DFT results

| formula | space group | functional | result |
|---|---|---|---|
| thulium iridium silicide Tm5Ir4Si10 | P4/mbm, tetragonal | r2SCAN | mean Bader basin volume (Tm) 14.6 Å³; mean Bader basin volume (Ir) 23.9 Å³; mean Bader basin volume (Si) 16.1 Å³ |
| L12 scandium trialuminide | - | r2SCAN | mean Bader basin volume (Sc) 11.5 Å³; mean Bader basin volume (Al) 18.9 Å³ |
| Ca3OSe2 | C2/c | r2SCAN | mean Bader basin volume (Ca) 13.9 Å³; mean Bader basin volume (O) 17.4 Å³; mean Bader basin volume (Se) 40.6 Å³ |
| YFeCo3B | P6/mmm | r2SCAN | mean Bader basin volume (Y) 14.1 Å³; mean Bader basin volume (Fe) 13.2 Å³; mean Bader basin volume (Co) 13.2 Å³; mean Bader basin volume (B) 8.7 Å³ |